First-principles data

Q: What does PBEsol on r2SCAN geometries give for diffusion of interstitial Au in tantalum(III) nitride [P-62m, #189] (remark: not checked against measurements; may not be converged with the cell's size)?
A: The solution energy at the highest saddle (against bulk Au) is 12.54 eV.

Q: What does PBEsol give for monoclinic (P21/c) HfO2 with La on 12.5% of the cation sites and compensating vacancies on 3.12% of the O sites, with the dopants filling adjacent cation planes in turn, normal to the polar phase's c axis (stress-free, Hf28La4O62 cell) (remark: not checked against measurements; the polar phase is strongly distorted)?
A: The energy relative to the polar Pca21 phase is -5.0 meV per formula unit.